{"formula": "orthorhombic Sc3Ni4As4", "sg": "Immm", "xc": "r2SCAN", "field gradient Vzz (Ni) [×10²¹ V/m²]": 1.47, "field gradient's asymmetry (Ni)": 0.17, "quadrupole coupling size (Ni) [MHz]": 5.75, "highest NQR line (Ni) [MHz]": 2.89}
{"formula": "Sn2SbTe", "sg": "R-3m", "xc": "r2SCAN+rVV10", "field gradient Vzz (Sn) [×10²¹ V/m²]": 1.45, "field gradient's asymmetry (Sn)": 0.00, "field gradient Vzz (Sb) [×10²¹ V/m²]": 2.16, "field gradient's asymmetry (Sb)": 0.00, "quadrupole coupling size (Sb) [MHz]": 28.3, "highest NQR line (Sb) [MHz]": 8.49}
{"formula": "hexagonal SrRh6Si3As", "sg": "P-6m2", "xc": "r2SCAN", "field gradient Vzz (As) [×10²¹ V/m²]": 3.13, "field gradient's asymmetry (As)": 0.00, "quadrupole coupling size (As) [MHz]": 23.6, "highest NQR line (As) [MHz]": 11.8}
{"formula": "orthorhombic Ta2Nb3W3", "sg": "Immm", "xc": "r2SCAN", "field gradient Vzz (Ta) [×10²¹ V/m²]": 3.55, "field gradient's asymmetry (Ta)": 0.73, "quadrupole coupling size (Ta) [MHz]": 272, "highest NQR line (Ta) [MHz]": 55.0}